1. amorphous In-Zn oxide (In:Zn = 2:1), In atom (bonded to 5 O; 3.92 Å from the defect) at an O vacancy holding one H (charge +1; as H on metal; the missing O was bonded to 2 In and 2 Zn; nearest metals Zn at 2.2 Å, Zn at 2.3 Å, In at 2.3 Å, In at 2.6 Å and In at 3.0 Å): r2SCAN (remark: not checked against measurements; a learned potential made the glass; without the cell's charged background, about 0.2 eV higher per unit of positive charge; with the core hole its sign may differ) In 1s BE shift (initial state only) vs. mean In BE of the defect-free film 0.05 eV, defect-induced initial-state shift in the In 1s binding energy of the same atom 0.13 eV
2. non-crystalline In-Ga oxide of metal composition In:Ga = 1:1, In atom (bonded to 5 O; 3.84 Å from the defect) (the higher in coupling of 2 such) at an O vacancy holding one H (charge +1; as H on metal; the missing O was bonded to 1 In and 2 Ga; nearest metals Ga at 1.6 Å, In at 2.1 Å, Ga at 2.1 Å, In at 3.5 Å and Ga at 3.7 Å): LAK on r2SCAN geometries (remark: such values missed their lab check, which had only other elements; a learned potential made the glass) QCC C_Q for In-115 200 MHz
3. amorphous SiO₂ with an areal OH density of 4.1 groups/nm², reaction O-Si(OMe)3* + H2O → O-Si(OH)(OMe)2* + MeOH (co-reactant's ligand exchange; following O-H* + Si(OMe)4 → O-Si(OMe)3* + MeOH; the grafted Si is bonded to one O of the surface), lateral cell area of 1.45 nm²: r2SCAN+rVV10 (remark: one patch of a glass that a learned potential made) d(Si-O) of the new bond, product 1.63 Å, d(H-O) of the new bond, product 0.98 Å
4. amorphous oxide with a metal composition of In:Ga:Zn = 1:4:1, In atom (bonded to 5 O; to 6 O without the defect; 2.54 Å from the defect) at an O vacancy holding one H (charge +1; as H on metal; the missing O was bonded to 1 In and 3 Ga; nearest metals Ga at 1.9 Å, Ga at 2.1 Å, Ga at 2.5 Å, In at 2.5 Å and Ga at 3.2 Å): r2SCAN (remark: such values missed their lab check, which had only other elements; a learned potential made the glass) QCC C_Q for In-115 215 MHz, η (EFG) 0.45
5. monoclinic hafnium dioxide (P2₁/c), Ta-N pair (Ta_Hf–Nᵢ), charge -3, spin 1/2, about C1 symmetry, nucleus: Ta with 6 O at 1.98 to 2.33 Å and 1 N at 2.10 Å, part of the defect and with the most spin: PBEsol on HSE06 geometries (remark: transition-metal guests' couplings missed their lab check; much of the isotropic part may be the PAW potential's error; the PAW potential made test molecules' isotropic parts too large; the orbital term is left out, and may be large; the isotropic part lacks core polarization) A_iso(¹⁸¹Ta) -178 MHz
6. amorphous In-Ga-Zn oxide (In:Ga:Zn = 1:2:1), O atom (bonded to 3 Ga; 2.82 Å from the defect) at an O vacancy (charge 0; the missing O was bonded to 1 In and 3 Ga; nearest metals Ga at 1.4 Å, In at 2.0 Å, Ga at 2.3 Å, Ga at 2.6 Å and Ga at 3.5 Å): r2SCAN (remark: not checked against measurements; a learned potential made the glass; with the core hole its sign may differ) O 1s BE shift (initial state only) vs. mean O BE of the defect-free film 0.52 eV, defect-induced initial-state shift in the O 1s binding energy of the same atom 0.20 eV
7. tantalum(III) nitride (TaN) (P6̄m2), one Br atom captured by the Ta monovacancy, 6 N and 7 Ta around Br, counting Ta vacancy formation relative to pure Ta, Br supplied by HBr with loss of H₂: RPBE on rescaled r2SCAN geometries (remark: not checked against measurements) E_sol (no ZPE) 8.15 eV, ZPE-corrected solution energy (ZPE from r2SCAN) 8.17 eV
8. interstitial O near the Al₂O₃/Al₀.₂₅Ga₀.₇₅N(0001) interface, 0.9 Å into the amorphous Al2O3 from interface 1, the Ga face, (0001), of Al0.25Ga0.75N against Al2O3, bonded to 3 Al at charge +1, bonded to 3 Al at charge -2: TASK (remark: one site in one model; a metastable level in HSE06; the same calculation in HSE06 missed its lab check) trap energy ET − EV for the -1/-2 transition, with respect to the Al₀.₂₅Ga₀.₇₅N valence band 1.07 eV